- c-Si, interstitial C atom paired with a substitutional Au dopant, charge -2, Cs symmetry, local vibrational mode: the highest of 2: PBEsol at r2SCAN's lattice harmonic wavenumber (64-site cell, one k-point) 983 cm-1
- hydroxylated α-cristobalite SiO2(101) (single silanols, 4.9 OH/nm²), gain peak (mostly the C-O stretch of CO bonded to Mo; the highest in wavenumber of 4 such) in the infrared difference spectrum (after less before, reacting groups only, field normal to the surface, 20 cm-1 line width) of the step Mo(CO)6 → Mo(CO)5* + CO, lateral cell size 1.6 nm²: r2SCAN+rVV10 (remark: such values missed their lab check in r2SCAN+rVV10; the product may have lower forms) harmonic wavenumber 2137 cm-1
- beta-Si3N4 [P6_3/m], interstitial H atom, charge +1, C3 symmetry, local vibrational mode: the 2nd highest of 3, a bend or wag of H across its bond to N, 2-fold degenerate: PBEsol at r2SCAN's lattice harmonic wavenumber 1353 cm-1